Computed values

When Pt2SrSi (No. 63) is calculated with DFT (PBE), the volume is 20.9 Å³/atom.

When OsO2F (C2221) is calculated with r2SCAN+rVV10, the largest atomic moment is 0.74 μB, the magnetisation is 0.00 T, the size of the spin polarisation at Fermi level is 0.0 % and the lead of parallel spins over the best other order is -53.1 meV per magnetic atom.

We ran r2SCAN+rVV10 on SnCsBr3 (No. 2) and found that its calculated band gap is 1.53 eV.

We ran r2SCAN meta-GGA on AgRbPO4 (No. 49) and found that its largest atomic moment is 0.38 μB, its magnetisation is 0.00 T and its lead of parallel spins over the best other order is -58.5 meV per magnetic atom.